Simulation summary

Compound & Symmetry & System & Functional & Result \\
\hline
Pd3Se4 & C2/m & - & r²SCAN & cell volume per atom 19.7 Å³/atom \\
Zr-Pt-In-Ga compound Zr$_{4}$PtIn$_{2}$Ga & No. 139 & - & HSE & computed bandgap 0.00 eV \\
La$_{3}$Rh$_{9}$B$_{2}$Ge & No. 164 & - & SOGGA & N(E) within ~0.4 eV of E$_{F}$ 0.545 states/eV per atom \\
Cu-Zn-Al compound Cu$_{3}$ZnAl$_{2}$ & No. 74 & (001)-oriented surface, 18.8 Å film & GGA-PBEsol & computed bandgap 0.00 eV \\
titanium gallium germanide Ti$_{4}$GaGe$_{7}$ & No. 5 & Pb$_\text{Ge}$ defect (site 1 of 5), 1 in 28 & SOGGA & N(E) within ~0.4 eV of E$_{F}$ 0.307 states/eV per atom \\
Cu$_{2}$HgGeTe$_{4}$ & No. 31 & - & HSE & computed bandgap 0.48 eV \\
Sr3In2Sn2 & Immm & Zn substituting for Sn, 1 in 10 & HISS & N(E) within ~0.4 eV of E$_{F}$ 0.270 states/eV per atom \\
V-W-Cr compound V$_{3}$W$_{3}$Cr$_{2}$ & - & film with its surfaces parallel to the (010) planes, about 8 Å thick ({110} on the underlying tetragonal axes), with Ta for the outermost V & EV93 & computed bandgap 0.00 eV \\